First-principles data

| formula | space group | case | method | remark | result |
|---|---|---|---|---|---|
| Cd₃Zn₄Se₇ | R3m | (0001) in-plane biaxial strain of +1% | PBEsol | - | strain energy 1.540 meV/atom; average of the two in-plane principal stresses (tension taken as positive) 0.989 GPa |
| Sc₄Fe₃Ru | Im3̄m | - | WC | - | total magnetic moment per atom 0.31 μB per atom |
| Mo₂ZrS₃Te₃ | P3m1 | - | v2-sregTM | - | electronic DOS in a window of about ±0.2 eV centered on the Fermi energy 0.458 states/eV per atom |
| Ti₄CuAgAl₆ | C2/m | - | HSE06 | - | E_f -0.38 eV atom⁻¹ |
| Ba₃GeO₅ | P4̄3m | - | HSE06 | - | electron effective mass 0.40 m0 |
| BiSb₃STe₅ | Pm | +2.4% uniaxial deformation along [001], cell otherwise fixed | rev-vdW-DF2 | - | strain energy 1.896 meV/atom; stress along the uniaxial loading direction (positive for tension) 0.709 GPa |
| SrB₂PtO₆ | R3̄ | under biaxial strain of +3% in the (112̄0) plane, other dimensions fixed | r2SCAN | without LO-TO splitting | highest-frequency Γ mode without LO–TO splitting 1241 cm^-1 |
| MgP₂O₆ | P3̄1m | - | r2SCAN | - | E_f -2.40 eV atom⁻¹ |